Calculated properties

According to r2SCAN, BaLa$_{5}$S$_{8}$ [No. 82] has a Ba 5p PDOS per atom integrated over occupied states of 5.9, a Ba 5p-band center vs. E$_{F}$ (occupied states) of -14.24 eV, a La 5d PDOS per atom integrated over occupied states of 1.8, a La 4f PDOS per atom integrated over occupied states of 0.2, a La 4f-band center vs. E$_{F}$ (occupied states) of -3.38 eV and a S 3p PDOS per atom integrated over occupied states of 4.7.
At the r2SCAN level, ZnGeO3 [Amm2] shows a Zn 3d PDOS per atom integrated over occupied states of 9.9, a centroid of the occupied Zn 3d PDOS (E$_{VBM}$ = 0) of -4.47 eV, a Ge 4s PDOS per atom integrated over occupied states of 0.5, a centroid of the occupied Ge 4s PDOS (E$_{VBM}$ = 0) of -8.28 eV, a Ge 4p PDOS per atom integrated over occupied states of 1.0 and a centroid of the occupied Ge 4p PDOS (E$_{VBM}$ = 0) of -4.99 eV.
According to r2SCAN+rVV10, In5Sn2Bi4 [P2/m] has an In 5s PDOS per atom integrated over occupied states of 1.3, an In 5s-band center vs. E$_{F}$ (occupied states) of -5.00 eV, an In 5p PDOS per atom integrated over occupied states of 1.7, a Sn 5s PDOS per atom integrated over occupied states of 1.5, a Sn 5s-band center vs. E$_{F}$ (occupied states) of -6.96 eV and a Sn 5p PDOS per atom integrated over occupied states of 2.5.
At the r2SCAN level, Mn4FeGa [C2/m] shows a Mn 3d PDOS per atom integrated over occupied states of 5.7, a Mn 3d-band center vs. E$_{F}$ (occupied states) of -2.86 eV, a Fe 3d PDOS per atom integrated over occupied states of 6.9, a Fe 3d-band center vs. E$_{F}$ (occupied states) of -1.62 eV, a Ga 4s PDOS per atom integrated over occupied states of 1.3 and a Ga 4s-band center vs. E$_{F}$ (occupied states) of -7.26 eV.
According to r2SCAN, Y8Mg2In [C2/m] has an Y 4d PDOS per atom integrated over occupied states of 2.2, an Y 4d-band center vs. E$_{F}$ (occupied states) of -0.97 eV, an In 5s PDOS per atom integrated over occupied states of 1.2, an In 5s-band center vs. E$_{F}$ (occupied states) of -5.59 eV, an In 5p PDOS per atom integrated over occupied states of 2.7 and an In 5p-band center vs. E$_{F}$ (occupied states) of -1.64 eV.
According to r2SCAN, Ge$_{2}$La$_{2}$OSc$_{2}$ [No. 139] has a Ge 4s PDOS per atom integrated over occupied states of 1.4, a Ge 4s-band center vs. E$_{F}$ (occupied states) of -8.37 eV, a Ge 4p PDOS per atom integrated over occupied states of 3.2, a Ge 4p-band center vs. E$_{F}$ (occupied states) of -2.12 eV, an O 2p PDOS per atom integrated over occupied states of 4.9 and an O 2p-band center vs. E$_{F}$ (occupied states) of -6.23 eV.
At the r2SCAN level, Am$_{3}$NbO$_{6}$ [No. 14] shows an Am 6d PDOS per atom integrated over occupied states of 1.0, a centroid of the occupied Am 6d PDOS (E$_{VBM}$ = 0) of -5.32 eV, an Am 5f PDOS per atom integrated over occupied states of 6.6, a centroid of the occupied Am 5f PDOS (E$_{VBM}$ = 0) of -0.44 eV, a Nb 4d PDOS per atom integrated over occupied states of 2.6 and a centroid of the occupied Nb 4d PDOS (E$_{VBM}$ = 0) of -6.18 eV.
At the r2SCAN level, Ni2IrB [Cmcm] shows a Ni 3d PDOS per atom integrated over occupied states of 8.8, a Ni 3d-band center vs. E$_{F}$ (occupied states) of -2.19 eV, an Ir 5d PDOS per atom integrated over occupied states of 8.0, an Ir 5d-band center vs. E$_{F}$ (occupied states) of -3.61 eV, a B 2p PDOS per atom integrated over occupied states of 2.7 and a B 2p-band center vs. E$_{F}$ (occupied states) of -5.32 eV.
At the r2SCAN+rVV10 level, Cl$_{12}$Mg$_{5}$Sn [No. 12] shows a Sn 5s PDOS per atom integrated over occupied states of 2.0, a centroid of the occupied Sn 5s PDOS (E$_{VBM}$ = 0) of -4.45 eV, a Sn 5p PDOS per atom integrated over occupied states of 1.4, a Cl 3p PDOS per atom integrated over occupied states of 5.7 and a centroid of the occupied Cl 3p PDOS (E$_{VBM}$ = 0) of -3.02 eV.
According to r2SCAN+rVV10, La3CBr5 [P-1] has a Br 4p PDOS per atom integrated over occupied states of 5.3 and a centroid of the occupied Br 4p PDOS (E$_{VBM}$ = 0) of -5.06 eV.
At the r2SCAN level, AuBaSnZn$_{2}$ [No. 107] shows a Sn 5s PDOS per atom integrated over occupied states of 1.7, a Sn 5s-band center vs. E$_{F}$ (occupied states) of -7.31 eV, a Sn 5p PDOS per atom integrated over occupied states of 3.9 and a Sn 5p-band center vs. E$_{F}$ (occupied states) of -2.31 eV.
At the r2SCAN level, YZr$_{11}$ [No. 191] shows an Y 4d PDOS per atom integrated over occupied states of 2.1, an Y 4d-band center vs. E$_{F}$ (occupied states) of -1.17 eV, a Zr 4d PDOS per atom integrated over occupied states of 3.1 and a Zr 4d-band center vs. E$_{F}$ (occupied states) of -1.41 eV.
At the r2SCAN+rVV10 level, Cu$_{2}$Te$_{4}$W [No. 111] shows a Te 5p PDOS per atom integrated over occupied states of 4.3 and a centroid of the occupied Te 5p PDOS (E$_{VBM}$ = 0) of -2.94 eV.
At the r2SCAN level, Ga$_{5}$IrSr [No. 123] shows an Ir 5d PDOS per atom integrated over occupied states of 8.1, an Ir 5d-band center vs. E$_{F}$ (occupied states) of -3.10 eV, a Ga 4s PDOS per atom integrated over occupied states of 1.2, a Ga 4s-band center vs. E$_{F}$ (occupied states) of -6.04 eV, a Ga 4p PDOS per atom integrated over occupied states of 2.0 and a Ga 4p-band center vs. E$_{F}$ (occupied states) of -3.10 eV.
According to r2SCAN, Zr2Rh5Ir [Pbam] has a Zr 4d PDOS per atom integrated over occupied states of 2.9, a Zr 4d-band center vs. E$_{F}$ (occupied states) of -2.94 eV, a Rh 4d PDOS per atom integrated over occupied states of 8.2, a Rh 4d-band center vs. E$_{F}$ (occupied states) of -2.62 eV, an Ir 5d PDOS per atom integrated over occupied states of 7.9 and an Ir 5d-band center vs. E$_{F}$ (occupied states) of -2.92 eV.
According to r2SCAN, yttrium lithium fluoride [No. 88] has an Y 4d PDOS per atom integrated over occupied states of 0.9, a centroid of the occupied Y 4d PDOS (E$_{VBM}$ = 0) of -2.02 eV, a F 2p PDOS per atom integrated over occupied states of 5.6 and a centroid of the occupied F 2p PDOS (E$_{VBM}$ = 0) of -1.18 eV.
At the r2SCAN+rVV10 level, AcHI [R-3m] shows an Ac 6d PDOS per atom integrated over occupied states of 2.0, an Ac 5f PDOS per atom integrated over occupied states of 0.3, an Ac 5f-band center vs. E$_{F}$ (occupied states) of -4.15 eV, a H 1s PDOS per atom integrated over occupied states of 1.1, a H 1s-band center vs. E$_{F}$ (occupied states) of -5.38 eV and an I 5p PDOS per atom integrated over occupied states of 5.1.
According to r2SCAN+rVV10, C$_{26}$H$_{20}$B$_{2}$Br$_{2}$N$_{4}$O$_{4}$ [No. 2] has an O 2p PDOS per atom integrated over occupied states of 4.9, a centroid of the occupied O 2p PDOS (E$_{VBM}$ = 0) of -3.69 eV, a N 2p PDOS per atom integrated over occupied states of 3.5, a centroid of the occupied N 2p PDOS (E$_{VBM}$ = 0) of -4.37 eV, a Br 4p PDOS per atom integrated over occupied states of 5.1 and a centroid of the occupied Br 4p PDOS (E$_{VBM}$ = 0) of -2.18 eV.
At the r2SCAN+U level, chromic sulfate [No. 148] shows a Cr 3d PDOS per atom integrated over occupied states of 4.0, a centroid of the occupied Cr 3d PDOS (E$_{VBM}$ = 0) of -2.23 eV, a S 3p PDOS per atom integrated over occupied states of 1.2, a centroid of the occupied S 3p PDOS (E$_{VBM}$ = 0) of -6.78 eV, an O 2p PDOS per atom integrated over occupied states of 4.9 and a centroid of the occupied O 2p PDOS (E$_{VBM}$ = 0) of -3.50 eV.
According to r2SCAN, CHf$_{6}$O [No. 163] has a Hf 5d PDOS per atom integrated over occupied states of 2.9, a Hf 5d-band center vs. E$_{F}$ (occupied states) of -1.85 eV, a C 2p PDOS per atom integrated over occupied states of 3.3, a C 2p-band center vs. E$_{F}$ (occupied states) of -3.63 eV, an O 2p PDOS per atom integrated over occupied states of 4.8 and an O 2p-band center vs. E$_{F}$ (occupied states) of -7.29 eV.
According to r2SCAN, Ca6Pb2N (calcium lead nitride) [No. 225] has a Pb 6s PDOS per atom integrated over occupied states of 1.8, a Pb 6s-band center vs. E$_{F}$ (occupied states) of -8.09 eV, a Pb 6p PDOS per atom integrated over occupied states of 4.4, a Pb 6p-band center vs. E$_{F}$ (occupied states) of -1.22 eV, a N 2p PDOS per atom integrated over occupied states of 4.9 and a N 2p-band center vs. E$_{F}$ (occupied states) of -2.82 eV.
At the r2SCAN level, Dy$_{2}$O$_{6}$Rb$_{3}$Tm [No. 12] shows an O 2p PDOS per atom integrated over occupied states of 5.1 and a centroid of the occupied O 2p PDOS (E$_{VBM}$ = 0) of -1.08 eV.
According to r2SCAN, Mg6GaBi [Amm2] has a Ga 4s PDOS per atom integrated over occupied states of 1.8, a Ga 4s-band center vs. E$_{F}$ (occupied states) of -5.85 eV, a Ga 4p PDOS per atom integrated over occupied states of 3.1, a Ga 4p-band center vs. E$_{F}$ (occupied states) of -2.81 eV, a Bi 6s PDOS per atom integrated over occupied states of 1.9 and a Bi 6s-band center vs. E$_{F}$ (occupied states) of -11.46 eV.
According to r2SCAN, Hf$_{4}$InN [No. 10] has a Hf 5d PDOS per atom integrated over occupied states of 2.9, a Hf 5d-band center vs. E$_{F}$ (occupied states) of -1.94 eV, an In 5s PDOS per atom integrated over occupied states of 1.1, an In 5s-band center vs. E$_{F}$ (occupied states) of -6.15 eV, an In 5p PDOS per atom integrated over occupied states of 2.3 and an In 5p-band center vs. E$_{F}$ (occupied states) of -2.80 eV.